Compound & Case & Theory & Remark & Result \\
\hline
the reaction cyclo[C(CH2)CHCHCHCH]* + O* → cyclo[C(CH)CHCHCHCH]* + OH* on Ir(211) & - & RPBE//rev-vdW-DF2 & not checked against measurements & reaction energy with each species adsorbed separately 0.57 eV \\
reaction MoH* + H* → Mo* + H2* on Si-terminated hexagonal MoSi2(10-11) & - & optB88-vdW//rev-vdW-DF2 & this method puts whole depositions too far uphill & reaction energy with each species adsorbed separately 0.54 eV \\
reaction Mo(N(CH3)2)4* + O* → Mo(CH3NCH2)(N(CH3)2)3* + OH* on Mo(110) & - & RPBE//rev-vdW-DF2 & this method puts whole depositions too far uphill & reaction energy with each species adsorbed separately -0.01 eV \\
clean bixbyite In2O3(111) & ligand transfer O* + TiF4 → O-TiF3* + F*, which hands F to a top In atom (originally bonded to 5 O), 1.78 nm² cell & rev-vdW-DF2//r2SCAN+rVV10 & not checked against measurements; the ligand ends on another atom & reaction energy from the separated reactants to the product -1.20 eV; ΔE (separated reactants → product, best site) -1.47 eV \\
Si(111) covered by 1 ML H (one per top Si atom) & etch step (*Si)2SiCl2 + Cl2(g) → (*Si)SiCl3 + *SiCl (Cl2 breaking the Si-Si back bond; once the site has reacted with 1 HCl), 1.15 nm² cell & rev-vdW-DF2//r2SCAN+rVV10 & not checked against measurements; a ligand bridges two atoms, which the equation doesn't show; other bonds change too & reaction energy from the separated reactants to the product -0.75 eV \\
the reaction CH3CH2C* → CH3CHC* + H* on Pt(111) & - & rev-vdW-DF2 & not checked against measurements & reaction energy with each species adsorbed separately 0.20 eV \\
CH3CHC(C)O* + O* → CH2CHC(C)O* + OH* step on the (10-15) surface of Ru & - & RPBE//rev-vdW-DF2 & not checked against measurements & reaction energy with each species adsorbed separately 0.25 eV \\
amorphous SiO2 with 4.1 OH per nm² & reaction O-H* + SiMe3Cl → O-SiMe3* + HCl (SiMe3Cl = chlorotrimethylsilane), 1.45 nm² cell & ωB97M-V//r2SCAN+rVV10 & not checked against measurements; one patch of a glass that a learned potential made; the slab has a lower form & energy change of reaction from isolated reactants to adsorbed products -0.61 eV; energy of the separated products relative to the separated reactants -0.34 eV; by-product desorption energy 0.28 eV \\